At the DFT (r2SCAN) level, Hf$_{6}$PtIn$_{2}$ (space group P$\bar{6}$2m) shows a 5p orbital population per In atom (occupied states) of 2.5 and a mean energy of the filled indium 5p states measured from the Fermi level of -2.44 eV. According to r2SCAN+rVV10, La$_{6}$Mg$_{2}$ON (space group Fm$\bar{3}$m) has a 2p orbital population per N atom (occupied states) of 3.9 and a mean energy of the filled nitrogen 2p states measured from the Fermi level of -2.99 eV. According to DFT (r2SCAN), NbCoGe (space group Pnma) has a 4p orbital population per Ge atom (occupied states) of 3.0 and a mean energy of the filled germanium 4p states measured from the Fermi level of -4.04 eV. At the r2SCAN+U level, MgV$_{4}$O$_{10}$ (space group P$\bar{1}$) shows a 3d orbital population per V atom (occupied states) of 2.9, a centroid of the occupied V 3d PDOS (E$_{VBM}$ = 0) of -4.18 eV, a 2p orbital population per O atom (occupied states) of 4.8 and a centroid of the occupied O 2p PDOS (E$_{VBM}$ = 0) of -3.82 eV. At the DFT (r2SCAN) level, Ti6BiN (space group R-3m) shows a 3d orbital population per Ti atom (occupied states) of 2.9, a mean energy of the filled titanium 3d states measured from the Fermi level of -1.52 eV, a 6s orbital population per Bi atom (occupied states) of 1.6, a mean energy of the filled bismuth 6s states measured from the Fermi level of -12.33 eV, a 6p orbital population per Bi atom (occupied states) of 3.8 and a mean energy of the filled bismuth 6p states measured from the Fermi level of -4.10 eV. At the r2SCAN+rVV10 level, K2CaZnAs2 (space group Ibam) shows a 3p orbital population per K atom (occupied states) of 6.0, a centroid of the occupied K 3p PDOS (E$_{VBM}$ = 0) of -14.53 eV, a 3d orbital population per Zn atom (occupied states) of 10, a centroid of the occupied Zn 3d PDOS (E$_{VBM}$ = 0) of -6.46 eV, a 4s orbital population per As atom (occupied states) of 1.8 and a centroid of the occupied As 4s PDOS (E$_{VBM}$ = 0) of -9.63 eV. According to DFT (r2SCAN), Ba(BrO$_{3}$)$_{2}$ (space group Fdd2) has a 5p orbital population per Ba atom (occupied states) of 6.0, a centroid of the occupied Ba 5p PDOS (E$_{VBM}$ = 0) of -9.67 eV, a 4p orbital population per Br atom (occupied states) of 2.5, a centroid of the occupied Br 4p PDOS (E$_{VBM}$ = 0) of -5.56 eV, a 2p orbital population per O atom (occupied states) of 4.8 and a centroid of the occupied O 2p PDOS (E$_{VBM}$ = 0) of -1.82 eV. According to r2SCAN+rVV10, Y$_{6}$ZnBi$_{2}$ (space group P$\bar{6}$2m) has a 6p orbital population per Bi atom (occupied states) of 3.8 and a mean energy of the filled bismuth 6p states measured from the Fermi level of -3.18 eV. According to DFT (r2SCAN), Mn$_{2}$Co$_{2}$NiRhGa$_{2}$ (space group P$\bar{4}$m2) has a 3d orbital population per Mn atom (occupied states) of 5.7, a mean energy of the filled manganese 3d states measured from the Fermi level of -2.38 eV, a 3d orbital population per Co atom (occupied states) of 7.9, a mean energy of the filled cobalt 3d states measured from the Fermi level of -1.76 eV, a 3d orbital population per Ni atom (occupied states) of 8.8 and a mean energy of the filled nickel 3d states measured from the Fermi level of -2.23 eV. According to DFT (r2SCAN), TiWP (space group P$\bar{6}$2m) has a 3d orbital population per Ti atom (occupied states) of 3.0, a mean energy of the filled titanium 3d states measured from the Fermi level of -2.30 eV, a 5d orbital population per W atom (occupied states) of 5.3, a mean energy of the filled tungsten 5d states measured from the Fermi level of -2.69 eV, a 3p orbital population per P atom (occupied states) of 3.6 and a mean energy of the filled phosphorus 3p states measured from the Fermi level of -5.11 eV. According to DFT (r2SCAN), Cs$_{3}$RbV$_{2}$O$_{7}$ (space group C2/m) has a 5p orbital population per Cs atom (occupied states) of 5.9, a centroid of the occupied Cs 5p PDOS (E$_{VBM}$ = 0) of -6.40 eV, a 4p orbital population per Rb atom (occupied states) of 6.0, a centroid of the occupied Rb 4p PDOS (E$_{VBM}$ = 0) of -8.96 eV, a 3d orbital population per V atom (occupied states) of 3.0 and a centroid of the occupied V 3d PDOS (E$_{VBM}$ = 0) of -2.46 eV. At the r2SCAN+rVV10 level, KCuZrTe2S (space group Cmcm) shows a 5s orbital population per Te atom (occupied states) of 1.8, a mean energy of the filled tellurium 5s states measured from the Fermi level of -11.36 eV, a 5p orbital population per Te atom (occupied states) of 4.7, a mean energy of the filled tellurium 5p states measured from the Fermi level of -2.84 eV, a 3p orbital population per S atom (occupied states) of 4.9 and a mean energy of the filled sulfur 3p states measured from the Fermi level of -4.04 eV.